Computed values

At the ωB97M(2)//PBE0-D3(BJ) level, the gas-phase reaction Ta(NEt2)5 + NH3 → Ta(NH2)(NEt2)4 + HNEt2 (remark: not checked against measurements) shows a reaction enthalpy at 298 K of -3.6 kJ/mol. At the r²SCAN+rVV10 level, monoclinic (P21/c) HfO2 with Al on 12.5% and Ge on 6.25% of cation sites and compensating vacancies on 3.12% of O sites (fully relaxed, single Hf26Al4Ge2O62 SQS) (remark: not checked against measurements) shows a shortest edge of the pseudocubic cell of 5.064 Å, a middle edge of the pseudocubic cell of 5.081 Å and a longest edge of the pseudocubic cell of 5.259 Å. At the PBE0-D3(BJ)//ωB97X-D3(BJ) level, the gas-phase dissociative electron attachment e⁻ + Hf(OMe)4(OH2) → Hf(OMe)3(OH2) + OCH3⁻ (remark: not checked against measurements) shows a thermochemical threshold energy at 0 K of 3.55 eV. At the ωB97X-D3(BJ) level, gaseous MnOF (name: fluorooxomanganese) shows a harmonic wavenumber (mode 1 of 4 in ascending order) of 79 cm-1, a harmonic wavenumber (mode 2 of 4 in ascending order) of 128 cm-1, a harmonic wavenumber (mode 3 of 4 in ascending order) of 537 cm-1 and a harmonic wavenumber (mode 4 of 4 in ascending order) of 697 cm-1. At the scalar-relativistic r²SCAN level, an isolated pair of neutral O and Ge atoms (lowest electronic state found, spin-unrestricted) shows a net number of unpaired spins (0.45 Å apart) of 0.00, a net number of unpaired spins (0.5 Å apart) of 2, a net number of unpaired spins (0.6 Å apart) of 2, a net number of unpaired spins (0.7 Å apart) of 2, a net number of unpaired spins (0.8 Å apart) of 0.00 and a net number of unpaired spins (0.9 Å apart) of 0.00. At the PBEsol ΔSCF on r²SCAN+rVV10 geometries level, a C atom (bonded to 2 F, and to 2 Ir of the surface) of intact adsorbed CF2 on clean Ir(111) (adsorbed at a surface density of 0.98 × 10¹⁴ per cm²) (remark: its lab check passed, but had no case like this) shows a core-level C 1s binding energy (from the Fermi level, calibrated to one measured line) of 287.29 eV. According to r2SCAN, F at an interstitial site in amorphous In-Zn oxide (In:Zn = 1:2 at. ratio) (at a site where it rests at charge -1 as a fluoride ion, with F bonded to Zn at 2.08 Å, Zn at 2.26 Å, Zn at 2.29 Å, Zn at 2.31 Å, Fermi level at the conduction band minimum, against ½F2) (remark: a learned potential made the glass; not checked against measurements; one site in one model) has a formation energy (charge -1) of -2.74 eV. According to r2SCAN, an In atom (bonded to 5 O and 1 H; to 6 O without the defect; 2.30 Å from the defect) at an O vacancy holding one H (charge +1; as H on metal; the missing O was bonded to 2 In, 1 Ga and 1 Zn; nearest metals Ga at 1.8 Å, In at 2.2 Å, In at 2.3 Å, Zn at 2.4 Å and In at 3.6 Å) in amorphous InGaZnO4 generated with a cooling rate of 270 K/ps (remark: such values missed their lab check, which had only other elements; a learned potential made the glass) has a quadrupole coupling C_Q of ¹¹⁵In of 213 MHz and a field-gradient asymmetry η of 0.20.